DFT results

crystal & case & functional & W–Cl separation at the saddle point for the bond that breaks [Å] & lower bound on the imaginary frequency along the reaction coordinate at the transition state [cm⁻¹] & ZPE(TS) − ZPE(separated reactants) [eV] \\
\hline
clean cobalt (0001) surface & reaction WCl5 → WCl4* + Cl*, lateral cell area: 0.84 nm² & r²SCAN+rVV10 & 2.85 & 77 & 0.00 \\
clean ruthenium (0001) surface & reaction WCl5 → WCl3* + Cl* + Cl* (in which further bonds part too), lateral cell area: 1.01 nm² & r²SCAN+rVV10 & 3.11 & 120 & 0.01 \\